Computed values

formula, space group, functional, result
Nb₃Mo₃PtAl, No. 25, PET-MAD-S 1.6 (machine-learned potential), lowest optical phonon at the zone centre (negative if imaginary) 109.3 cm⁻¹
RbO, F-43m, DFT (LDA), theoretical band gap 0.00 eV